Formula, System, Theory, Remark, Average Ce nearest-neighbor distance [Å], Shortest bond length around Ce [Å], Maximum nearest-neighbour distance of Ce [Å], Ce off-centering distance [Å], Mean NN distance dNN of the replaced atom (undoped host) [Å]
Zn₂SnO₄ (P₄₁₂₂) with 25% of the Sn sites occupied by Ce (3.1×10²¹ cm⁻³), "periodic array of neutral dopants, at the undoped r2SCAN lattice, site symmetry 2", r²SCAN, not checked against measurements, 2.231, 2.134, 2.306, 0.17, 2.076